With rSCAN, we obtain for yttrium aluminum oxide (Y3AlO6) (space group R3, #146) a calculated band gap Eg of 5.20 eV.
Calculations on calcium strontium zirconium oxide (CaSrZr2O6) (space group Amm2, #38) with PBE0@PBE yield a calculated minimum direct band gap of 6.562 eV.
Calculations on CaMgAsBr (space group Pmm2, #25) with GW (G0W0 from PBE) yield a calculated minimum direct band gap of 2.181 eV.
With r2SCAN meta-GGA, we obtain for mercury zinc selenide (HgZnSe2) (space group P3m1, #156) a V/N of 26.0 Å3/atom.